bare (1̄11) surface of monoclinic HfO₂, W atom (in Cl5W; bonded to 5 Cl, and to O of the surface) of reacted WCl6 (split into Cl5W (on Hf and O) and Cl (on Hf)), adsorption density 0.76 nm⁻²; r²SCAN on r²SCAN+rVV10 geometries (remark: other products may be lower); net Bader charge of the tungsten atom in the ground state 2.60 e